First-principles data

TASK run on O vacancy in the vicinity of the a-SiO2/a-Y2O3 interface, at a depth of 0.7 Å in amorphous Y2O3 from interface 1, with 1 Si and 3 Y nearest neighbors (remark: one site in one model; a nearby site is lower; a lower state of another sort isn't counted; a lower structure may be missing; the same calculation in HSE06 missed its lab check) finished: thermodynamic charge-state transition energy (+2/+1) measured from the valence band top of amorphous Y2O3 = 2.14 eV